DFT results

r2SCAN predicts that LiCoO2 (P-1) has a theoretical energy gap of 0.00 eV.
r2SCAN+rVV10 predicts that sulvanite-type copper vanadium selenide has a density of 5.47 g/cc, a signed distance to the hull of all other phases (positive above) of -103 meV per atom and a cohesive energy (E_coh) of 4.07 eV atom⁻¹.